Calculated properties

crystal, space group, system, method, remark, result
TiSi2, Fddd, "free-standing 1.57 nm diameter [100] nanowire, with a the shortest axis and c the longest, 66 atoms per repeat, as Ti22Si44", PBEsol on rescaled r2SCAN geometries, this method missed its lab check on elements' work functions; partly reconstructed from the ideal cut, work function Φ 4.31 eV
the reaction MoF5* → MoF4* + F* on Si-terminated tetragonal MoSi2(112) precovered with 3.2 N(CH3)2 per nm², -, 1.24 nm² cell, optB88-vdW//rev-vdW-DF2, "the same calculation in rev-vdW-DF2 missed its lab check on clean surfaces' barriers; no saddle, as the path falls straight to the products; further bonds break past the saddle", "maximum energy along the proposed reaction path, relative to the gas-phase reactant -2.72 eV"
clean copper (100) surface, -, "ordered monolayer of the phosphonic acid C12H24F3O3P (R-PO(OH)2 → RPO3H* + ½ H2, R = 12,12,12-trifluorododecyl), 3.94 molecules per nm², 1 per cell", optB88-vdW on rev-vdW-DF2 geometries, not checked against measurements; noisy by about 0.05 eV, Φ_bare 4.84 eV
a Ga vacancy near the interface of pseudomorphic In0.5Ga0.5As on InP(001), -, "2.3 Å into the In0.5Ga0.5As from interface 1, at a site bonded to 4 As", TASK, one site in one model; shallow levels aren't counted; the defect moves or rebonds away from this site, charge state with minimum formation energy at the In0.5Ga0.5As VBM 1 e; most stable defect charge when the Fermi energy is at the bottom of the In0.5Ga0.5As conduction band -3 e
dissociation of adsorbed RhCl(PF3)2 into adsorbed Rh(PF3)2 and Cl on CH3-precovered Rh(211) (7.9 CH3 per nm²), -, 1.78 nm² cell, RPBE//rev-vdW-DF2, "the barrier may be too high, as the path starts above the reactants' lowest state; the saddle has no imaginary mode on a rigid slab; the layer rearranges into a higher form than its reference, and a lower one may exist; the search may have missed a lower arrangement of the layer", "transition-state level on the energy profile, with the gas-phase reactant as zero 3.18 eV"
"Sr,Nb-codoped polar orthorhombic HfO2 (Pca2₁) with 3.12% Sr and 6.25% Nb on the cation sites", -, "stress-free, one quasi-random Hf29Nb2SrO64 cell, uniform polarization reversal through the tetragonal structure", r2SCAN+rVV10, this method missed its lab check; real films switch at far lower fields, "intrinsic switching field from the maximum slope of the energy path, forward 15.3 MV/cm; homogeneous-switching coercive field from the path's steepest slope, backward 15.1 MV/cm"
amorphous indium zinc oxide with an atomic In:Zn ratio of 2:1, -, "Zn atom (bonded to 4 O; 2.51 Å from the defect) at two interstitial H from a split H2 (charge 0; as one H on metal and a hydroxyl; the metals nearest to either H are Zn at 1.8 Å, In at 2.0 Å, Zn at 2.5 Å, In at 2.6 Å and In at 2.6 Å)", DFT-r2SCAN, such values missed their lab check; a learned potential made the glass, ⁶⁷Zn quadrupolar coupling constant C_Q 29.3 MHz; electric-field-gradient (EFG) asymmetry η 0.72
cubic Pt, "Fm-3m, #225", Hf on Pt's site at the top of the slip by 1/6[11-2] on (111), PBEsol on r2SCAN geometries, not checked against measurements, "E_seg at the site nearest the fault plane, negative for binding -0.114 eV; segregation energy at the lowest-energy site near the fault (negative = bound) -0.135 eV"
GaP, F-43m, "recoiling P atom, bonded to 4 Ga, 144-atom cell at 0 K, kicked along [0.32 -0.48 1], 26° from pointing at a bonded neighbour, on a line that passes 1.0 Å from the Ga atom 2.1 Å ahead, one trajectory after a recoil of 39.1 eV", r2SCAN molecular dynamics, "may be off, as a trajectory didn't conserve energy well", E_pot(t = 433.76 fs) − E_pot(perfect crystal) 16.36 eV; E_pot(t = 653.52 fs) − E_pot(perfect crystal) 17.72 eV; E_pot(t = 976.95 fs) − E_pot(perfect crystal) 13.59 eV; E_pot(t = 1467.4 fs) − E_pot(perfect crystal) 10.43 eV
hydroxylated wz-ZnO(0001) (5.6 μ-OH nm⁻²), -, "C atom (in C3H9Si; bonded to 3 H and Si; one of 3 alike) of reacted SiHMe3 (split into C3H9Si (on O) and H (on Zn)), coverage 0.92 per nm²", PBEsol ΔSCF on r2SCAN+rVV10 geometries, not checked against measurements; the slab has an unscreened polarization field; other products may be lower, core-level C 1s binding-energy shift (relative to C bonded to 3 H and Si in gaseous SiHMe3) -2.64 eV
3C-CSi, "F-43m, #216", "Al–B complex (Al_{Si}–B_{C}), 3C polytype, charge -1, spin 1/2, about C3v symmetry, nucleus: Si with 4 C at 1.86 to 1.90 Å, 4.89 Å from the atom with the most spin, mean of 3 alike", r2SCAN on HSE06 geometries, the isotropic part lacks core polarization, ²⁹Si Fermi contact term -6.79 MHz; ²⁹Si dipolar hyperfine coupling T (A∥ = a_iso + 2T) -1.41 MHz
amorphous indium zinc oxide with an atomic In:Zn ratio of 1:1, -, "Zn atom (bonded to 4 O at 1.92 to 2.03 Å) (the highest in coupling of 3 such), defect-free, quenched sample 7", LAK on r2SCAN geometries, such values missed their lab check; a learned potential made the glass, ⁶⁷Zn quadrupolar coupling constant C_Q 20.9 MHz
(0001) surface of β-Si3N4 with NH2 and NH coverages of 6.0 and 6.0 nm⁻², -, "Ni atom (in C5H5Ni; bonded to 2 C, and to 3 N of the surface) of the adsorbed product of the step N-H* + NiCp2 → N-Ni(C5H5)* + CpH, coverage 0.67 per nm²", r2SCAN on r2SCAN+rVV10 geometries, the product may have lower forms, Bader atomic charge q(Ni) in the electronic ground state 0.77 e
MgO, -, "B–B complex (B_{Mg}–B_{Mg}), charge +1, spin 1/2, about C2 symmetry, nucleus: O with 1 B at 1.49 Å and 5 Mg at 2.10 to 2.38 Å, 1.49 Å from the atom with the most spin, mean of 2 alike", PBEsol on HSE06 geometries, this charge is never the stable one, ¹⁷O isotropic hyperfine coupling constant -19.1 MHz; A_dip(¹⁷O) (A∥ = A_iso + 2A_dip) -9.38 MHz; ¹⁷O quadrupolar coupling constant C_Q -4.17 MHz; atomic spin population (Voronoi partitioning) 0.056 electrons
"Ba,W-codoped polar orthorhombic ZrO2 (Pca2₁) with 6.25% Ba and 6.25% W on the cation sites", -, "stress-free, one quasi-random Zr28Ba2W2O64 cell, uniform polarization reversal with the polar and spacer layers swapping roles", DFT (LDA), the same calculation in r2SCAN+rVV10 missed its lab check; real films switch at far lower fields, "intrinsic switching field from the maximum slope of the energy path, forward 7.3 MV/cm; homogeneous-switching coercive field from the path's steepest slope, backward 9.1 MV/cm"
reaction Ni(iPr-dad)2* → Ni(iPr-dad)* + iPr-dad* on Ni/Si-terminated NiSi(111) precovered with 0.6 iPr-dad per nm², -, "1.54 nm² cell, iPr-dad: 1,4-diisopropyl-1,4-diazabutadiene", harmonic transition-state theory on RPBE//rev-vdW-DF2, "the layer rearranges into a higher form than its reference, and a lower one may exist; DFT didn't follow the whole path; may be too fast, as any rise to the separated fragments isn't counted; the reactant is unbound in this method, so this means little", log10 of the rate constant of the forward reaction in s⁻¹ at 200 °C 6.2; log10 of the rate constant of the forward reaction in s⁻¹ at 300 °C 7.4; log10 of the rate constant of the forward reaction in s⁻¹ at 400 °C 8.3
anatase O2Ti, -, "Y–H complex (Y_{Ti}–H_{i}), charge +1, spin 1/2, about Cs symmetry, nucleus: O with 2 Ti at 2.13 Å and 1 Y at 2.34 Å, with the most spin", DFT-HSE06, "a lower, rearranged state exists", ¹⁷O isotropic hyperfine coupling constant -48.7 MHz; A_dip(¹⁷O) (A∥ = A_iso + 2A_dip) -131 MHz; ¹⁷O quadrupolar coupling constant C_Q -14.7 MHz; EFG asymmetry (V_xx − V_yy)/V_zz 0.30; atomic spin population (Voronoi partitioning) 0.897 electrons; PAW-sphere s spin population of the atom 0.013 electrons
single Al adatom on the Ta(100) surface, -, -, transition-state theory on r2SCAN+rVV10, "this method missed its lab check on barriers; the prefactor is assumed, and may be tenfold off", single-path rate of place exchange between adatom and surface atom at 25 °C 2.7e-20 s⁻¹; single-path rate of place exchange between adatom and surface atom at 100 °C 9e-14 s⁻¹; single-path rate of place exchange between adatom and surface atom at 250 °C 2.4e-06 s⁻¹; single-path rate of place exchange between adatom and surface atom at 400 °C 0.032 s⁻¹
parallel-plate capacitor of wurtzite-type Zn0.67Mg0.33O(0001) with both Cu(111) plates grounded, -, "8 cation planes thick, ordered alloy with zigzag chains of the rarer cation, fcc Cu strained to fit the film, abrupt single-domain model", r2SCAN+rVV10, "not checked against measurements; a band edge is near the Fermi level in r2SCAN+rVV10, so carriers may spill into the film", zero-field P_z of the mid-film structure (layered hexagonal reference) 83.8 μC/cm²; electric displacement at the centre of the film 84.4 μC/cm²
rock salt AlN with Be on 16.7% of the cation sites and Zr on 16.7% of the cation sites, -, "stress-free, one quasi-random Al32Be8Zr8N48 cell", DFT-r2SCAN, the same calculation in HSE06 missed its lab check, calculated band-gap energy (counting any defect levels) 2.21 eV
an extra Cl atom in amorphous Ti35Al15N50, -, "in one cell, at the most stable site, with nearby atoms Ti 2.39, Ti 2.47, Ti 2.52, Al 2.71, N 2.72, Ti 2.90, Ti 2.95 Å away", DFT-r2SCAN, "a most stable site has a host atom moved to another place, and a lower one may have been missed; a learned potential made the glass", AIM charge of Cl -0.78 e; approximate partial atomic volume of chlorine 15.3 Å^3; Cl-induced change in total cell magnetization -0.91 μB; largest displacement magnitude among host atoms (on N) 2.45 Å
insertion reaction TaCl5 + SiHCl → Ta(SiHCl2)Cl4 in the gas phase, -, -, ωB97X-D3(BJ), an atom bridges the metal and another atom in the product, 298 K reaction entropy at 1 bar -161.9 J/(mol K); ΔZPE_rxn 11.1 kJ mol⁻¹
ferroelectric Pca2_1 ZrO2(001) film sandwiched between Mo(110) electrodes under short-circuit conditions, -, "8 cation planes thick, bcc Mo strained to fit the film, abrupt single-domain model, polarization counted from cubic fluorite, with 1/2 O removed and 1/2 N added for each outermost cation at its top interface, polarized away from the top interface, planes counted from the interface that the polarization points away from", r2SCAN+rVV10, not checked against measurements, out-of-plane polar displacement of cations relative to anions in cation layer 2 0.28 Å; out-of-plane polar displacement of cations relative to anions in cation layer 3 0.29 Å; out-of-plane polar displacement of cations relative to anions in cation layer 4 0.29 Å; out-of-plane polar displacement of cations relative to anions in cation layer 5 0.30 Å; out-of-plane polar displacement of cations relative to anions in cation layer 6 0.30 Å; out-of-plane polar displacement of cations relative to anions in cation layer 7 0.30 Å
HF-mediated splitting of the Sc–O bond in the Sc(OH)2(H2O)-OSi(OH)3 cluster model of scandium silicate in aqueous media, -, "3 further explicit waters, etchant at 1 mol/L, an alternative to the lowest path found, a path on which the metal first binds the new group", r2SCAN-D4/SMD//B3LYP-D4, "this method missed its lab check; the metal has fewer neighbors than in many solids, so may react far more easily than its film; the metal may hold too few waters; ωB97M-V's barriers on metals are below measured ones; forms with a further bridge, which can be much lower, were left out", "overall free-energy barrier ΔG‡ (25 °C, largest climb from the reactants or any earlier minimum) 45.5 kJ mol⁻¹"